Simulation summary

Cu2S3SiTeZn (Cm)
functional: DFT-r2SCAN
remark: without LO-TO splitting
highest zone-center phonon: 482 cm⁻¹

GaHf2Sb3 (P-4m2), (111) surface plane
functional: DFT-r2SCAN
surface energy: 1.04 J/m²

B2Er2K2O10Te (P21/c), (010) surface plane
functional: DFT-r2SCAN
remark: 4f levels left out
ionization energy: 5.27 eV

Ag10Al2La (Fmmm)
functional: DFT-r2SCAN
calculated band gap: 0.00 eV

KCdAs (P4/nmm)
functional: DFT-r2SCAN
density: 4.55 g/cm³
energy above competing phases: -102 meV/atom
cohesive energy: 2.16 eV/atom

MgS3Y2 (P-3m1)
functional: DFT-r2SCAN
shear modulus: 48 GPa
Young's modulus: 122 GPa

Pt4S3Se (P-4m2)
functional: r2SCAN+rVV10
volume: 19.1 Å³ per atom

scheelite-type silver pertechnetate
functional: AMSET (on r2SCAN's bands)
mobility of electrons in the photodiode: 7.1 cm²/(V s)
mobility of holes in the photodiode: 0.8 cm²/(V s)

BiS2 (C2/m)
functional: derived from AMSET without the carriers' screening of phonons (r2SCAN's bands fitted to HSE06's, with spin-orbit coupling), and from the phonons' Boltzmann equation (r2SCAN+rVV10)
peak figure of merit with holes at 600 K for the lattice scaled from 300 K: 0.793

SrZnBi2 (I4/mmm), (114) surface
functional: DFT-r2SCAN
surface energy: 0.53 J/m²

Zr5O2N (C2/c), (11-3) surface
functional: DFT-r2SCAN
surface energy: 1.76 J/m²

O8V3Zn2 (P63mc)
functional: r2SCAN+U
shear modulus: 58 GPa
Young's modulus: 155 GPa

Ca2MnO6Ti (P21/c), temperature: 300
functional: Boltzmann equation in the hybrid HSE06
remark: without scattering by spins
mean lattice thermal conductivity in HSE06 at 300 K: 5.78 W/(m K)
lattice thermal conductivity in its worst direction at 300 K by the Boltzmann equation in HSE06: 5.29 W/(m K)
ratio of the best direction's lattice thermal conductivity to the worst's at 300 K by the Boltzmann equation in HSE06: 1.16

Ca2Ge3Pd (P6/mmm)
functional: DFT-r2SCAN
resistivity at 300 K of a square wire 8 nm wide in r2SCAN, with any correction for spin-orbit coupling: 37.2 μΩ cm
Drude lifetime of the electrons at 300 K in r2SCAN, with any correction for spin-orbit coupling: 14.0 fs
phonon-limited resistivity at 77 K by Ziman's formula in r2SCAN, with any correction for spin-orbit coupling: 5.40 μΩ cm
plasma energy in r2SCAN, with any correction for spin-orbit coupling: 3.39 eV
rise of the phonon-limited resistivity with temperature at 300 K in r2SCAN, with any correction for spin-orbit coupling: 0.356 % per K
ratio of the highest to the lowest resistivity by direction in r2SCAN, with any correction for spin-orbit coupling: 1.35

Nb2O8ZnZr (P2)
functional: DFT-r2SCAN
formation energy: -2.91 eV per atom

Cd5S4Te (I-4)
functional: DFT-HSE06
magnetic moment: 0.00 μB per atom